DFT results

According to HSE06, the Si_{B}–O_{N} pair in h-BN (P6₃/mmc, hexagonal) (at the measured lattice, charge +1, spin 1/2, about Cs symmetry, nucleus: B with 3 N at 1.44 to 1.46 Å, 3.13 Å from the atom with the most spin) (remark: in a test radical the isotropic part was over 25% off the all-electron value) has a principal ¹¹B hyperfine coupling constant of smallest magnitude of 1.21 MHz, a principal ¹¹B hyperfine coupling constant with the second-largest absolute value of -1.53 MHz, a principal ¹¹B hyperfine coupling constant with the largest absolute value of -2.36 MHz and a core-polarization contribution to the ¹¹B isotropic hyperfine coupling constant of 0.54 MHz.